Ag1 Ir1 Mo1 W1 [Pmm2] by r2SCAN+SOC => volume 16 A^3/atom
Ag2 Cs1 Hf1 Rb1 Se4 [P2], Bi substitutional on Hf (BiHf), on 1 of 4 sublattice sites by r2SCAN meta-GGA => net μ$_{spin}$ per cell 1 μ_B, maximum site-projected spin moment 0.171 μ_B
(0001)-oriented Cd3 Gd1 surface [P6$_{3}$/mmc], film 7.4 angstroms in thickness by r2SCAN meta-GGA (remark: doubtful: it includes the strain energy of another functional's geometry) => E$_{surf}$ 0.9 J/m²
(010)-oriented Ge2 Sc2 Se5 surface [Cm], film 10.9 angstroms in thickness by r2SCAN meta-GGA => EA 3.6 eV
Cl6 Co1 Tc1 [P$\bar{3}$1m], neutral Tc on the Cl site (TcCl), supercell of 24 atoms by MGGAC (remark: doubtful) => net μ$_{spin}$ per cell 8.005 μ_B
(100)-oriented Au1 Ni2 Zn1 surface [Pmmn], film 6.4 angstroms in thickness by HSE06 hybrid DFT => average DOS within approximately ±0.2 eV of the Fermi level 0.405 states/eV per atom
C4 Ca1 O4 [I4$_{1}$/amd], neutral C vacancy (VC) (2-fold site), supercell of 36 atoms by HSE06 hybrid DFT => largest displacement of a host atom 0.801 Å
Cd1 Mg1 S1 Se1 [Cm] by PET-OMAD-S (machine-learned potential) => Hill shear modulus 14.73 GPa, polycrystalline Young's modulus (Hill) 40.41 GPa, ω$_{max}$(Γ) of the simulation cell 332.4 cm⁻¹, Poisson's ratio ν$_{H}$ in the Hill approximation 0.371, longitudinal sound velocity v$_{l}$ (polycrystalline) 4.213 km/s, transverse sound velocity v$_{t}$ of the polycrystalline aggregate 1.905 km/s